Calculations on a surface Ti atom (bonded to 4 O, and to S of the adsorbate; 1.5 Å below the adsorbate-free surface's top heavy atom) beside the adsorbed product of the step OH* + EtSH → SEt* + H2O on TiO2(001) (anatase, hydroxylated, terminal OH at 4.7 nm⁻²) (coverage 0.78 per nm²) with r2SCAN on r2SCAN+rVV10 geometries (remark: the real surface's full reconstruction is left out; the product may have lower forms) yield a ground-state partial charge on Ti from Bader analysis of 2.17 e and a Ti Bader charge (core-hole state, incl. hole charge) of 1.93 e. Calculations on reacted MeSO3H (split into CH3O3S (on Hf) and H (on O)) on amorphous HfO2 bearing 6.7 OH groups per square nanometer (coverage 0.84 per nm²) with r2SCAN on r2SCAN+rVV10 geometries (remark: one small patch, and a learned potential made the glass; other products may be lower) yield a change in the vacuum energy level from the adsorbate-free to the adsorbate-covered surface of -0.18 eV. Calculations on SiGe (F-43m) with 6.25% of the Si atoms replaced by Tl (1.5×10²¹ cm⁻³) (ordered alloy, periodic array of neutral dopants, at the undoped r2SCAN lattice, no spin-orbit coupling) with r2SCAN meta-GGA (remark: not checked against measurements) yield an E_v(doped) − E_v(undoped) for the lowest sublevel of the split edge of -0.893 eV, a spectral weight of the lowest sublevel of the split valence band edge of 15 %, an energy of the second-lowest VBM-derived level in the doped crystal relative to the undoped VBM of 0.320 eV and a spectral weight in the next-to-lowest level arising from valence band edge splitting of 81 %. Calculations on the reactant complex of the gas-phase abstraction TiCpCl3 + SiH3 → TiCpCl2 + SiH3Cl (doublet) with ωB97X-D3(BJ) yield a Ti–Cl distance (bond broken in the reaction) of 2.21 angstrom, a MBO of the Ti–Cl bond that breaks in the reaction of 1.09, a Si–Cl distance (bond formed in the reaction) of 3.42 angstrom and a Mayer bond order of the new Si–Cl bond made by the reaction of 0.03. With r2SCAN meta-GGA, we obtain for an O atom (bonded to 3 In and 1 Zn; 2.76 Å from the defect) at interstitial H (charge -1; as a hydroxyl; nearest metals In at 2.5 Å, In at 2.7 Å, Zn at 2.7 Å, In at 2.8 Å and Ga at 3.0 Å) in amorphous multicomponent oxide with In, Ga and Zn cations in a mole ratio of 2:1:1 (remark: such values missed their lab check; a learned potential made the glass; metals trap two of the electrons, and in HSE06 such forms are almost never as stable as charge +1; includes a lasting rearrangement of the glass) a C_Q(¹⁷O) of 3.22 MHz and a η (EFG) of 0.17. With rev-vdW-DF2, we obtain for As_Mo defect at a depth of 0.1 Å in Mo/Si-terminated tetragonal MoSi2(110) (As relaxes off the site) (remark: this method missed its lab check on pure metals; metastable, as the impurity lies lower away from the site) an E_subst for As replacing Mo, with μ(As) = E(AsH3, gas) − (3/2)E(H2, gas) and μ(Mo) = E(solid Mo) per atom of 0.17 eV and an energy change on moving the impurity to this site from an equivalent site 4.6 Å below the surface of -3.94 eV. Calculations on Si2 on δ-Ni2Si(100), Ni-terminated, in the b < a < c axis setting with optB88-vdW//rev-vdW-DF2 (remark: the same calculation in rev-vdW-DF2 missed its lab check) yield an energy of formation from SiH4(g) and H2(g) of -1.07 eV. Calculations on a Li_Ni center in cubic NiAl in Pm-3m with optB86b-vdW on r2SCAN geometries (remark: not checked against measurements) yield a Li impurity formation energy, referenced to bulk Li and bulk Ni of 0.93 eV. With RPBE//rev-vdW-DF2, we obtain for the AlH(CH3)2 + TaBr5 → AlH(CH3)2Br + TaBr4 reaction with all species adsorbed on Al-terminated Al3Ta(110) (remark: further bonds break past the saddle) an energy barrier measured from the isolated adsorbed reactants of 0.39 eV. With r2SCAN meta-GGA, we obtain for a recoil event initiated on the aluminum sublattice of hexagonal AlN in P63mc (wurtzite structure, bonded to 4 N, 192-atom cell at 0 K, kicked along [0.91 -0.22 -0.69 -1], 48° from pointing at a bonded neighbour, on a line that passes 0.9 Å from the N atom 4.3 Å ahead, one trajectory after a recoil of 42.8 eV) (remark: not checked against measurements) a trajectory maximum of E_pot − E_pot(perfect crystal) of 32.44 eV. Calculations on PCl3 adsorbed on Si(100)-(2×1), with one Cl on each dimer atom (coverage 0.85 per nm², intact) with RPBE-D3//r2SCAN+rVV10 (remark: not checked against measurements) yield an electronic adsorption energy ΔE_ads, exothermic negative of -0.25 eV. Calculations on BCl3 adsorbed on bare Co(0001) (coverage 1.19 per nm², intact) with r2SCAN+rVV10 (remark: this method missed its lab check; at best metastable, as a reacted form is lower in r2SCAN+rVV10) yield an electronic adsorption energy ΔE_ads, exothermic negative of -1.45 eV. Calculations on the gas-phase reaction Zr(MeCp)2Me(OMe) + H2O → Zr(MeCp)2Me(OH) + MeOH with ωB97M-V//PBE0-D3(BJ) (remark: not checked against measurements; the saddle lies below the separated products; the barrier from the reactants' complex may be much higher) yield a ΔH‡ (298 K), one step, relative to separated reactants of 10.7 kJ/mol, a ΔG‡ (298 K, 1 bar), one step, relative to separated reactants of 62 kJ/mol, a ΔG‡ (500 K, 1 bar), one step, relative to separated reactants of 97 kJ/mol and a ΔG‡ (700 K, 1 bar), one step, relative to separated reactants of 131 kJ/mol. Calculations on a C atom (in C5HF6O2, which has no bond to the surface; bonded to 3 F and C; one of 2 alike) of reacted hexafluoroacetylacetone (enol) (split into C5HF6O2 (with no bond to the surface) and H (on N)) on β-Si3N4(0001) termination carrying 6.0 NH2 + 6.0 NH per nm² (coverage 0.67 per nm²) with PBEsol ΔSCF on r2SCAN+rVV10 geometries (remark: not checked against measurements; other products may be lower) yield a ΔE_B(C 1s) relative to the free Hhfac molecule's C bonded to 3 F and C (non-H neighbours at 1.32, 1.34, 1.35 and 1.54 Å) of -2.78 eV. With GGA-PBEsol, we obtain for the TiC(100)-supported Ru_5 cluster (bare support) (unreacted with the surface) (remark: the same calculation in r2SCAN+rVV10 missed its lab check) an energy of the heaped or upright form less the flat-lying form of 0.64 eV. With r2SCAN meta-GGA, we obtain for interstitial F at the coincidence interface of tetragonal WSi2(110) with Si-terminated 3C-SiC(111) (one solute atom per 0.71 nm², matched at 4:9 surface cells, rotated by 0.2°, SiC strained by -1.7% and -2.5%) (remark: this method missed its lab check; an idealized interface, with no sites tried inside the SiC) a ΔW_sep per solute atom (Rice-Wang), solute on the WSi2 fracture surface, negative for embrittlement of -2.10 eV and a change in interfacial work of separation ΔW_sep per area, solute on the WSi2 side after fracture of -0.47 J/m2. Calculations on rutile TiO2 with 1 O replaced by N and 1 interstitial hydrogen in a supercell of 8 formula units (lowest arrangement found, stress-free, space group Cm, the ideal rutile cell's axes a ≤ b) with PBEsol on r2SCAN+rVV10 geometries (remark: not checked against measurements) yield an average Born effective charge of N along the a axis of -3.02 e, a mean Born charge of nitrogen in the b direction of -3.11 e, a site-averaged BEC of N along c of -3.54 e, an average Born effective charge of H along the a axis of 0.62 e, a mean Born charge of hydrogen in the b direction of 0.34 e and a site-averaged BEC of H along c of 0.31 e. With r2SCAN (VASP), we obtain for Ti substituting for Ru at an intrinsic stacking fault (ISF) on (111) in cubic Ru in Fm-3m a QTAIM charge of Ti in the site adjacent to the fault plane of 1.4 e, a closest titanium–ruthenium contact at the position nearest the plane of the fault of 2.644 angstrom, a distance of the Ti atom from its nominal position when occupying the site nearest the fault plane of 0.01 angstrom, a Bader charge of Ti far from the fault of 1.4 e, a distance from Ti to its nearest Ru neighbor in the bulk-like region far from the fault of 2.704 angstrom and a distance of the Ti atom from its ideal site in the bulk-like region far from the fault of 0.00 angstrom. Calculations on the gas-phase dissociative electron attachment e⁻ + InMe(OMe) → In(OMe)⁻ + CH3 with ωB97M-V//ωB97X-D3(BJ) (remark: not checked against measurements) yield a thermodynamic threshold (T = 0 K) of 0.55 eV. With r2SCAN meta-GGA, we obtain for La on Al's site next to interstitial H in α-Al2O3 in R-3c (charge +1, C1 symmetry, atom: the defect's H, with 1 O as neighbours) an on-site force constant along the stiffest axis (all other atoms fixed) of 39.7 eV/Å², a second-largest eigenvalue of the single-atom Hessian (all other atoms frozen) of 5.20 eV/Å², a smallest eigenvalue of the on-site force-constant matrix with all other atoms held fixed of 1.65 eV/Å² and a ΔZPE (H − D, harmonic approximation) of 90 meV. With BEEF-vdW on rescaled rev-vdW-DF2 geometries, we obtain for outward N diffusion at TaSi2(10-12) (Si-terminated) (1.0 N atoms/nm², from its most stable site up to 2.15 Å deep to that on the surface) (remark: not checked against measurements) an effective barrier for the overall process, ZPE not included of 0.45 eV. Calculations on an O atom (bonded to 2 In, 1 Ga and 1 Zn; 3.29 Å from the defect) at interstitial H (charge -1; as a hydroxyl; nearest metals Zn at 2.5 Å, In at 2.7 Å, Ga at 2.9 Å, In at 3.0 Å and In at 3.0 Å) in melt-quenched amorphous InGaZnO4 (quench rate 270 K/ps) with LAK on r2SCAN geometries (remark: such values missed their lab check; a learned potential made the glass; it may ionize in a larger cell; metals trap two of the electrons, and in HSE06 such forms are almost never as stable as charge +1) yield a C_Q(¹⁷O) of -2.47 MHz. Calculations on an O atom (bonded to 3 Hf at 1.98 to 2.23 Å; 1.4 Å from the defect's centre; 4.5 Å into the amorphous HfO2 from the interface) at interstitial H (charge +1; 3.7 Å into the amorphous HfO2 from the interface) in a stack of a-HfO2 on monolayer MoS2 with PBEsol ΔSCF on HSE06+D3(BJ) geometries (remark: atoms' shifts narrowly missed their lab check; one small model of the interface) yield an O 1s CLS vs. mean BE inside defect-free a-HfO2 of 0.46 eV, an initial-state (IS) core-level shift ΔE_IS of O 1s, with the mean binding energy inside the defect-free amorphous HfO2 taken as zero of 0.35 eV and a final-state relaxation component of the oxygen 1s photoemission shift from the average line inside the amorphous HfO2 before the defect is introduced of 0.11 eV. Calculations on the reaction OH(surface) + 1/2 F2(g) → F(surface) + 1/2 O2(g) + 1/2 H2(g) on α-quartz SiO2(0001) with 9.7 geminal silanols per nm², after replacing 6.3 OH per nm² by F (1.44 nm² cell) with RPBE//r2SCAN+rVV10 (remark: not checked against measurements) yield a mean energy of reaction for building up this coverage from zero of -0.64 eV. Calculations on OH adsorbed on bare CoSi2(111), ending in a Si-Co-Si trilayer (coverage 0.91 per nm², intact) with vdW-DF2 yield a shortest interfacial O-Si bond, adsorbate O to substrate Si of 1.73 angstrom. With r2SCAN+rVV10 with HSE06 band edges, we obtain for a Si_Te center in trigonal Te (remark: an unsure finite-size correction; not converged with the cell's size; spin-orbit coupling matters here, and is left out; this method missed its lab check) an ε(0/−2) − E_v of 0.09 eV and an E_c − ε(0/−2) of 0.52 eV. With rev-vdW-DF2, we obtain for an adlayer of NH2 on Ni(111) (0.85 nm² cell) (remark: not checked against measurements; at best metastable in rev-vdW-DF2) a mean energy of formation per adsorbate from NH3(g) and H2(g) at 14.2 per nm² of 0.32 eV. With TASK, we obtain for Al on In's site near the interface of amorphous HfO2 on amorphous In2O3 (3.0 Å into the amorphous In2O3 from interface 1) (remark: one site in one model; the glass itself may hold the carrier; the same calculation in HSE06 missed its lab check) a (+2/0) charge transition level above the VBM of amorphous In2O3 of 0.77 eV. With r2SCAN+rVV10, we obtain for the etch step SF6(g) → F (on 3 Mo) + SF5 (near the surface, with no covalent bond to it), where the SF5 is held as an anion (SF6 breaking its S-F bond) on monolayer MoS2, with one top S in 16 missing (1.40 nm² cell) a fluorine–sulfur separation in the transition state for the bond that breaks of 1.98 angstrom and a lower-bound value of the transition structure's imaginary frequency of 389 cm^-1. With a collision-limit estimate on PBE0-D3(BJ) with Lindemann falloff, we obtain for the gas-phase reaction Al(iPr-amd)(C2H5)2 → Al(CH3CH(CH3)NC(CH3)NCHCH3)(C2H5)2 + CH3 (iPr-amd: N,N'-diisopropylacetamidinate) (remark: not checked against measurements) an upper-limit log10 k (k in s⁻¹) at 300 °C with 100 Pa of N2 as bath gas of -8.3. Calculations on a surface Ge atom (bonded to 3 Ge, and to Zn of the adsorbate; 0.4 Å below the adsorbate-free surface's top heavy atom) beside reacted ZnEt2 (split into C2H5Zn (on Ge) and C2H5 (on Ge)) on adsorbate-free Ge(100) with buckled Ge-Ge dimers in a p(2×2) arrangement (coverage 0.78 per nm²) with HSE06 ΔSCF on r2SCAN+rVV10 geometries (remark: its lab check passed, but had no case like this; a 3p hole stands in for the 3d one; other products may be lower) yield a binding energy E_b of the germanium 3d5/2 level with respect to the vacuum level of the surface without adsorbates (calibrated to one measured line) of 33.48 eV and a Ge 3d5/2 CLS relative to the substrate component of -0.34 eV. With r2SCAN+rVV10, we obtain for Si0.5Ge0.5(100)-(2×1) with one H per dimer atom, at an adsorbed HF amount of 0.8 nm⁻² (1.23 nm² cell) (remark: a rebuilt layer, which a real surface needn't reach; from a provisional projection; one random arrangement of the alloy) a ⟨ICOHP⟩ of intact Si–Si back bonds, before modification, surface Si sites taking up 1 added F of -5.54 eV and a mean ICOHP per intact Si–Si back bond in the modified surface, surface Si carrying 1 added F of -5.69 eV.